r2SCAN meta-GGA run on amorphous InGaZnO4 generated with a cooling rate of 3 K/ps, O atom (bonded to 1 In and 2 Zn at 1.87 to 2.09 Å), defect-free, quenched sample 5 (remark: such values missed their lab check; a learned potential made the glass) finished: ¹⁷O C_Q = 4.89 MHz, asymmetry parameter of the nuclear quadrupole interaction = 0.10
r2SCAN meta-GGA run on amorphous In-Ga oxide (In:Ga = 1:5), O atom (bonded to 3 Ga at 1.89 to 2.02 Å), defect-free, quenched sample 2 (remark: such values missed their lab check; a learned potential made the glass) finished: ¹⁷O C_Q = 6.21 MHz, asymmetry parameter of the nuclear quadrupole interaction = 0.49
LAK on r²SCAN geometries run on a-In–Ga–Zn–O with cation ratio In:Ga:Zn = 2:1:3, O atom (bonded to 1 In, 1 Ga and 2 Zn; to 2 In and 2 Zn without the defect; 2.76 Å from the defect) at an O vacancy holding one H (charge -1; as H on metal; the missing O was bonded to 1 In and 2 Zn; nearest metals Zn at 1.9 Å, Zn at 2.2 Å, In at 2.4 Å, In at 2.8 Å and Zn at 3.1 Å) (remark: such values missed their lab check; a learned potential made the glass; it may ionize in a larger cell; metals trap two of the electrons, and in HSE06 such forms are almost never as stable as charge +1) finished: ¹⁷O C_Q = -2.29 MHz
r2SCAN meta-GGA run on a-In–Ga–Zn–O with cation ratio In:Ga:Zn = 2:3:1, O atom (bonded to 1 Ga and 3 Zn; 3.26 Å from the defect) at an O vacancy (charge +2; the missing O was bonded to 1 In, 2 Ga and 1 Zn; nearest metals Ga at 1.9 Å, Ga at 2.2 Å, Zn at 2.3 Å, In at 2.7 Å and Ga at 3.0 Å) (remark: such values missed their lab check; a learned potential made the glass) finished: ¹⁷O C_Q = -1.66 MHz, asymmetry parameter of the nuclear quadrupole interaction = 0.28
r2SCAN meta-GGA run on amorphous In-Ga-Zn oxide (In:Ga:Zn = 2:1:1), O atom (bonded to 3 In and 1 Zn; 3.22 Å from the defect) at an O vacancy (charge 0; the missing O was bonded to 3 In and 1 Zn; nearest metals Zn at 1.7 Å, In at 2.1 Å, In at 2.1 Å, In at 2.6 Å and In at 3.5 Å) (remark: such values missed their lab check; a learned potential made the glass) finished: ¹⁷O C_Q = 2.57 MHz, asymmetry parameter of the nuclear quadrupole interaction = 0.85
r2SCAN meta-GGA run on a-In–Ga–Zn–O with cation ratio In:Ga:Zn = 5:1:3, O atom (bonded to 2 In, 1 Ga and 1 Zn at 1.92 to 2.28 Å), defect-free, quenched sample 1 (remark: such values missed their lab check; a learned potential made the glass) finished: ¹⁷O C_Q = -1.82 MHz, asymmetry parameter of the nuclear quadrupole interaction = 0.45
LAK on r²SCAN geometries run on a-GaZnO (Ga:Zn = 5:1), O atom (bonded to 3 Ga; 2.89 Å from the defect) at an O vacancy holding two H (charge +2; as one H on metal and a hydroxyl; the missing O was bonded to 3 Ga; nearest metals Ga at 1.8 Å, Ga at 1.9 Å, Ga at 2.2 Å, Ga at 3.4 Å and Ga at 3.7 Å) (remark: such values missed their lab check; a learned potential made the glass) finished: ¹⁷O C_Q = 3.99 MHz
r2SCAN meta-GGA run on a-In–Ga–Zn–O with cation ratio In:Ga:Zn = 1:3:6, O atom (bonded to 1 Ga and 3 Zn at 1.87 to 2.13 Å), defect-free, quenched sample 4 (remark: such values missed their lab check; a learned potential made the glass) finished: ¹⁷O C_Q = 0.78 MHz, asymmetry parameter of the nuclear quadrupole interaction = 0.76
r2SCAN meta-GGA run on a-In–Ga–Zn–O with cation ratio In:Ga:Zn = 1:1:4, O atom (bonded to 1 In, 1 Ga and 2 Zn; 2.62 Å from the defect) at interstitial H (charge -1; as a hydroxyl; nearest metals Zn at 2.3 Å, In at 2.6 Å, Ga at 2.7 Å, In at 2.8 Å and Ga at 2.8 Å) (remark: such values missed their lab check; a learned potential made the glass; it may ionize in a larger cell; metals trap two of the electrons, and in HSE06 such forms are almost never as stable as charge +1) finished: ¹⁷O C_Q = 2.21 MHz, asymmetry parameter of the nuclear quadrupole interaction = 0.75
LAK on r²SCAN geometries run on a-In–Ga–Zn–O with cation ratio In:Ga:Zn = 1:2:1, O atom (bonded to 1 In, 1 Ga and 1 Zn; 2.85 Å from the defect) at an O vacancy holding two H (charge +2; as one H on metal and a hydroxyl; the missing O was bonded to 1 In, 2 Ga and 1 Zn; nearest metals Ga at 1.7 Å, Ga at 2.2 Å, In at 2.4 Å, Zn at 2.5 Å and Zn at 3.6 Å) (remark: such values missed their lab check; a learned potential made the glass) finished: ¹⁷O C_Q = 4.07 MHz
LAK on r²SCAN geometries run on a-InZnO (In:Zn = 1:1), O atom (bonded to 2 In and 2 Zn; 2.74 Å from the defect) at an O vacancy holding one H (charge +1; as H on metal; the missing O was bonded to 1 In and 3 Zn; nearest metals Zn at 1.9 Å, Zn at 2.0 Å, Zn at 2.2 Å, In at 2.4 Å and Zn at 3.0 Å) (remark: such values missed their lab check; a learned potential made the glass; the sign means little, as η is near 1) finished: ¹⁷O C_Q = 2.42 MHz
r2SCAN meta-GGA run on amorphous In-Ga-Zn oxide (In:Ga:Zn = 10:1:1), O atom (bonded to 3 In and 1 Zn; 3.14 Å from the defect) at interstitial H (charge +1; as a hydroxyl; nearest metals In at 2.5 Å, In at 2.6 Å, Zn at 2.8 Å, In at 3.1 Å and Ga at 3.3 Å) (remark: such values missed their lab check; a learned potential made the glass) finished: ¹⁷O C_Q = 2.63 MHz, asymmetry parameter of the nuclear quadrupole interaction = 0.49
HSE06 on r²SCAN geometries run on amorphous In-Zn oxide (In:Zn = 5:1), O atom (bonded to 2 In and 1 Zn at 1.95 to 2.13 Å), defect-free, quenched sample 2 (remark: such values missed their lab check; a learned potential made the glass) finished: ¹⁷O C_Q = -3.99 MHz
LAK on r²SCAN geometries run on a-GaZnO (Ga:Zn = 1:2), O atom (bonded to 4 Zn; 3.57 Å from the defect) at interstitial H (charge -1; as a hydroxyl; nearest metals Zn at 2.4 Å, Ga at 2.5 Å, Zn at 2.5 Å, Zn at 2.5 Å and Ga at 3.0 Å) (remark: such values missed their lab check; a learned potential made the glass; metals trap two of the electrons, and in HSE06 such forms are almost never as stable as charge +1) finished: ¹⁷O C_Q = 4.46 MHz
HSE06 on r²SCAN geometries run on a-InGaO (In:Ga = 1:1), O atom (bonded to 3 Ga at 1.87 to 1.94 Å), defect-free, quenched sample 4 (remark: such values missed their lab check; a learned potential made the glass) finished: ¹⁷O C_Q = 6.02 MHz
LAK on r²SCAN geometries run on a-In–Ga–Zn–O with cation ratio In:Ga:Zn = 2:2:1, O atom (of a hydroxyl; neighbours Ga at 1.87 Å (which has 4 O), Ga at 2.05 Å (5 O); H at 0.997 Å; 1.0 Å from the defect) at interstitial H (charge +1; as a hydroxyl; nearest metals Ga at 2.2 Å, Ga at 2.5 Å, Ga at 2.7 Å, In at 2.8 Å and Ga at 3.3 Å) (remark: such values missed their lab check; a learned potential made the glass; the sign means little, as η is near 1) finished: ¹⁷O C_Q = 4.81 MHz, asymmetry parameter of the nuclear quadrupole interaction = 0.99